* ZrCl4 on β-Si3N4(0001) with 6.0 F and 6.0 NH per nm², coverage 0.67 per nm², intact: r2SCAN+rVV10 net Bader charge on the adsorbate 0.03 e, vacuum level shift on adsorption 0.43 eV
* HfN(100) surface without adsorbates, recoil ejection of N from the surface, kick along the outward normal to the N atom, which has 5 N-Hf bonds to the surface and is outermost, 0.82 nm² cell at 0 K: r2SCAN meta-GGA (remark: not checked against measurements) frozen-atom removal energy (to take neutral N far away with every atom frozen) 8.50 eV
* Cl⁺ fragment ion production via e⁻ + SeOCl2 → SeOCl + Cl⁺ + 2e⁻ in the gas phase: CCSD(T)//ωB97X-D3(BJ) (remark: not checked against measurements) thermochemical threshold energy at 0 K 15.10 eV
* Ru [Fm-3m], Pd substituting for Ru at an intrinsic stacking fault (ISF) on (111): r2SCAN (VASP) (remark: not checked against measurements) segregation energy (on the site nearest the fault plane, negative if bound) 0.441 eV, segregation energy (on the lowest site near the fault, negative if bound) -0.050 eV